{"compound": "6H-BaFeO3", "space_group": "P63/mmc", "system": "Se substituting for Fe (site 1 of 2), 1 in 6", "method": "r²SCAN", "lattice constant a [Å]": 5.673, "lattice constant c [Å]": 13.85, "mean distance from the doped site to its 6 nearest neighbours [Å]": 1.955, "change in volume per atom [%]": 3.105}